gas-phase reaction between WO₂Cl₂ and H₂ yielding the addition product W(OH)₂Cl₂ / transition-state theory with Eckart tunneling on r²SCAN-D4//ωB97X-D3(BJ) (remark: not checked against measurements; needs a change of spin, so may be far slower; may be far slower at low pressure; a path in another spin may be far faster; strong spin-orbit coupling is left out) / log10 of the rate constant in cm³ molecule⁻¹ s⁻¹ (100 °C, singlet path, high-pressure limit) -43.3 / log10 of the rate constant in cm³ molecule⁻¹ s⁻¹ (200 °C, singlet path, high-pressure limit) -37.4 / log10 of the rate constant in cm³ molecule⁻¹ s⁻¹ (300 °C, singlet path, high-pressure limit) -33.3 / log10 of the rate constant in cm³ molecule⁻¹ s⁻¹ (400 °C, singlet path, high-pressure limit) -30.3
protolytic elimination of H₂ from SiHCl₃ + N₂H₄ to form SiCl₃NHNH₂ in the gas phase / transition-state theory with Eckart tunneling on ωB97M-V//ωB97X-D3(BJ) (remark: this method missed its lab check on rates) / log10 of the rate constant in cm³ molecule⁻¹ s⁻¹ (100 °C, high-pressure limit) -32.8 / log10 of the rate constant in cm³ molecule⁻¹ s⁻¹ (200 °C, high-pressure limit) -29.1 / log10 of the rate constant in cm³ molecule⁻¹ s⁻¹ (300 °C, high-pressure limit) -26.5 / log10 of the rate constant in cm³ molecule⁻¹ s⁻¹ (400 °C, high-pressure limit) -24.7
gas-phase ligand exchange between TaCl₅ and Al(C₂H₅)₃ to form Ta(C₂H₅)Cl₄ and Al(C₂H₅)₂Cl / transition-state theory with Eckart tunneling on PBE0-D3(BJ)//ωB97X-D3(BJ) (remark: not checked against measurements; overstated, as the saddle lies below the reactants) / log10 of the rate constant in cm³ molecule⁻¹ s⁻¹ (100 °C, high-pressure limit) -9.6 / log10 of the rate constant in cm³ molecule⁻¹ s⁻¹ (200 °C, high-pressure limit) -9.9 / log10 of the rate constant in cm³ molecule⁻¹ s⁻¹ (300 °C, high-pressure limit) -10.7 / log10 of the rate constant in cm³ molecule⁻¹ s⁻¹ (400 °C, high-pressure limit) -11.4
gas-phase oxidative addition Rh(MeCp) + NH3 → RhH(MeCp)(NH2) / transition-state theory with Eckart tunneling on ωB97M-V//ωB97X-D3(BJ) (remark: this method missed its lab check on rates; needs a change of spin, so may be far slower; may be far slower at low pressure) / log10 of the rate constant in cm³ molecule⁻¹ s⁻¹ (100 °C, triplet path, high-pressure limit) -16.9 / log10 of the rate constant in cm³ molecule⁻¹ s⁻¹ (200 °C, triplet path, high-pressure limit) -16.2 / log10 of the rate constant in cm³ molecule⁻¹ s⁻¹ (300 °C, triplet path, high-pressure limit) -15.6 / log10 of the rate constant in cm³ molecule⁻¹ s⁻¹ (400 °C, triplet path, high-pressure limit) -15.2
ligand-exchange reaction WOCl₄ + SiH₃N(CH₃)₂ → WO(N(CH₃)₂)Cl₃ + SiH₃Cl in the gas phase / transition-state theory with Eckart tunneling on r²SCAN-D4//ωB97X-D3(BJ) (remark: not checked against measurements) / log10 of the rate constant in cm³ molecule⁻¹ s⁻¹ (100 °C, high-pressure limit) -20.1 / log10 of the rate constant in cm³ molecule⁻¹ s⁻¹ (200 °C, high-pressure limit) -19.3 / log10 of the rate constant in cm³ molecule⁻¹ s⁻¹ (300 °C, high-pressure limit) -18.8 / log10 of the rate constant in cm³ molecule⁻¹ s⁻¹ (400 °C, high-pressure limit) -18.4
gas-phase reaction of Al(CH₃)₃ with HN(CH₃)₂ to form Al(N(CH₃)₂)(CH₃)₂ by proton transfer and CH₄ elimination / transition-state theory with Eckart tunneling on ωB97M-V//ωB97X-D3(BJ) (remark: this method missed its lab check on rates) / log10 of the rate constant in cm³ molecule⁻¹ s⁻¹ (100 °C, high-pressure limit) -16.3 / log10 of the rate constant in cm³ molecule⁻¹ s⁻¹ (200 °C, high-pressure limit) -16.0 / log10 of the rate constant in cm³ molecule⁻¹ s⁻¹ (300 °C, high-pressure limit) -15.7 / log10 of the rate constant in cm³ molecule⁻¹ s⁻¹ (400 °C, high-pressure limit) -15.4
gas-phase ligand exchange between IrF₆ and Al(C₂H₅)₃ to form Ir(C₂H₅)F₅ and Al(C₂H₅)₂F / transition-state theory with Eckart tunneling on r²SCAN-D4//ωB97X-D3(BJ) (remark: not checked against measurements; in ωB97M-V at 300 °C it's limited by collisions, so only an upper bound; overstated, as the saddle lies below the reactants; the pair may be trapped as a complex; strong spin-orbit coupling is left out) / log10 of the rate constant in cm³ molecule⁻¹ s⁻¹ (100 °C, high-pressure limit) -9.6 / log10 of the rate constant in cm³ molecule⁻¹ s⁻¹ (200 °C, high-pressure limit) -9.6 / log10 of the rate constant in cm³ molecule⁻¹ s⁻¹ (300 °C, high-pressure limit) -9.5 / log10 of the rate constant in cm³ molecule⁻¹ s⁻¹ (400 °C, high-pressure limit) -9.5
gas-phase reaction Si(CH3)3(OCH3) + HOSiH2OSiH2OH → Si(CH3)3(OSiH2OSiH2OH) + CH3OH, path: proton relay through the neighboring OH; second reactant: a molecular model of a pair of neighbouring silanols; surface modeled: silica / transition-state theory with Eckart tunneling on PW6B95-D3(BJ)//ωB97X-D3(BJ) (remark: not checked against measurements; the direct proton transfer may be lower) / log10 of the rate constant in cm³ molecule⁻¹ s⁻¹ (100 °C, high-pressure limit) -34.3 / log10 of the rate constant in cm³ molecule⁻¹ s⁻¹ (200 °C, high-pressure limit) -30.8 / log10 of the rate constant in cm³ molecule⁻¹ s⁻¹ (300 °C, high-pressure limit) -28.5 / log10 of the rate constant in cm³ molecule⁻¹ s⁻¹ (400 °C, high-pressure limit) -26.9
gas-phase ligand exchange between WCl₆ and SiH₂I₂ to form WCl₅I and SiH₂ClI / transition-state theory with Eckart tunneling on PW6B95-D3(BJ)//ωB97X-D3(BJ) (remark: not checked against measurements) / log10 of the rate constant in cm³ molecule⁻¹ s⁻¹ (100 °C, high-pressure limit) -33.1 / log10 of the rate constant in cm³ molecule⁻¹ s⁻¹ (200 °C, high-pressure limit) -29.3 / log10 of the rate constant in cm³ molecule⁻¹ s⁻¹ (300 °C, high-pressure limit) -26.8 / log10 of the rate constant in cm³ molecule⁻¹ s⁻¹ (400 °C, high-pressure limit) -25.0
the gas-phase ligand exchange MoH2Cp2 + Al(CH3)2Cl → MoHCp2Cl + AlH(CH3)2 / transition-state theory with Eckart tunneling on PBE0-D3(BJ)//ωB97X-D3(BJ) (remark: not checked against measurements) / log10 of the rate constant in cm³ molecule⁻¹ s⁻¹ (100 °C, high-pressure limit) -28.3 / log10 of the rate constant in cm³ molecule⁻¹ s⁻¹ (200 °C, high-pressure limit) -25.7 / log10 of the rate constant in cm³ molecule⁻¹ s⁻¹ (300 °C, high-pressure limit) -23.9 / log10 of the rate constant in cm³ molecule⁻¹ s⁻¹ (400 °C, high-pressure limit) -22.6
gas-phase reaction HfCl4 + Si(OH)(OSiH3)3 → Hf(OH)Cl3 + SiCl(OSiH3)3, second reactant: a molecular model of a lone silanol; surface modeled: silica / transition-state theory with Eckart tunneling on r²SCAN-D4//ωB97X-D3(BJ) (remark: not checked against measurements; another of the model's groups binds in the highest saddle, which may lie too low; overstated, as the saddle lies below the reactants) / log10 of the rate constant in cm³ molecule⁻¹ s⁻¹ (100 °C, high-pressure limit) -21.3 / log10 of the rate constant in cm³ molecule⁻¹ s⁻¹ (200 °C, high-pressure limit) -20.4 / log10 of the rate constant in cm³ molecule⁻¹ s⁻¹ (300 °C, high-pressure limit) -19.8 / log10 of the rate constant in cm³ molecule⁻¹ s⁻¹ (400 °C, high-pressure limit) -19.3
gas-phase silylation MoHCp(CO)3 + SiH4 → Mo(SiH3)Cp(CO)3 + H2 / transition-state theory with Eckart tunneling on r²SCAN-D4//ωB97X-D3(BJ) (remark: not checked against measurements; part of the path wasn't followed, so the barrier may be higher) / log10 of the rate constant in cm³ molecule⁻¹ s⁻¹ (100 °C, high-pressure limit) -37.2 / log10 of the rate constant in cm³ molecule⁻¹ s⁻¹ (200 °C, high-pressure limit) -32.0 / log10 of the rate constant in cm³ molecule⁻¹ s⁻¹ (300 °C, high-pressure limit) -28.6 / log10 of the rate constant in cm³ molecule⁻¹ s⁻¹ (400 °C, high-pressure limit) -26.1
the gas-phase ligand exchange SiCl4 + BH3 → SiHCl3 + BH2Cl / transition-state theory with Eckart tunneling on ωB97M-V//ωB97X-D3(BJ) (remark: not checked against measurements) / log10 of the rate constant in cm³ molecule⁻¹ s⁻¹ (100 °C, high-pressure limit) -21.9 / log10 of the rate constant in cm³ molecule⁻¹ s⁻¹ (200 °C, high-pressure limit) -20.0 / log10 of the rate constant in cm³ molecule⁻¹ s⁻¹ (300 °C, high-pressure limit) -18.7 / log10 of the rate constant in cm³ molecule⁻¹ s⁻¹ (400 °C, high-pressure limit) -17.8
gas-phase ligand exchange between SiH₃N(CH₃)₂ and SiCl₄ to form SiH₂ClN(CH₃)₂ and SiHCl₃ / transition-state theory with Eckart tunneling on CCSD(T)//ωB97X-D3(BJ) (remark: not checked against measurements) / log10 of the rate constant in cm³ molecule⁻¹ s⁻¹ (100 °C, high-pressure limit) -36.0 / log10 of the rate constant in cm³ molecule⁻¹ s⁻¹ (200 °C, high-pressure limit) -31.6 / log10 of the rate constant in cm³ molecule⁻¹ s⁻¹ (300 °C, high-pressure limit) -28.7 / log10 of the rate constant in cm³ molecule⁻¹ s⁻¹ (400 °C, high-pressure limit) -26.7
gas-phase ligand exchange Si(CH3)3(N(CH3)2) + Zn(C2H5)2 → Si(CH2CH3)(CH3)3 + Zn(N(CH3)2)(C2H5) / transition-state theory with Eckart tunneling on PBE0-D3(BJ)//ωB97X-D3(BJ) (remark: not checked against measurements) / log10 of the rate constant in cm³ molecule⁻¹ s⁻¹ (100 °C, high-pressure limit) -35.4 / log10 of the rate constant in cm³ molecule⁻¹ s⁻¹ (200 °C, high-pressure limit) -31.6 / log10 of the rate constant in cm³ molecule⁻¹ s⁻¹ (300 °C, high-pressure limit) -29.1 / log10 of the rate constant in cm³ molecule⁻¹ s⁻¹ (400 °C, high-pressure limit) -27.3
gas-phase abstraction Pt(MeCp)(CH3)3 + NH2 → Pt(MeCp)(CH2)(CH3)2 + NH3 / transition-state theory with Eckart tunneling on PW6B95-D3(BJ)//ωB97X-D3(BJ) (remark: not checked against measurements) / log10 of the rate constant in cm³ molecule⁻¹ s⁻¹ (100 °C, high-pressure limit) -15.5 / log10 of the rate constant in cm³ molecule⁻¹ s⁻¹ (200 °C, high-pressure limit) -15.2 / log10 of the rate constant in cm³ molecule⁻¹ s⁻¹ (300 °C, high-pressure limit) -14.9 / log10 of the rate constant in cm³ molecule⁻¹ s⁻¹ (400 °C, high-pressure limit) -14.7